## Zr in the Σ7 (0001) twist grain boundary of HCP Ru, one impurity atom per 1.33 nm²
PBEsol results
remark: the same calculation in r2SCAN missed its lab check
segregation energy from a substitutional site in bulk Ru (negative if bound) (most stable site): -0.64 eV

## Cr at the coincidence interface of Ru(0001) with O-terminated α-quartz SiO2(0001), substituting for Ru 0.7 Å from the interface plane, one solute atom per 0.82 nm², matched at 13:4 surface cells, rotated by 13.9°, SiO2 strained by -0.9% and -0.9%
r2SCAN results
remark: not checked against measurements; an idealized interface, with no sites tried inside the SiO2
segregation energy from a substitutional site in bulk Ru (negative if bound): -1.35 eV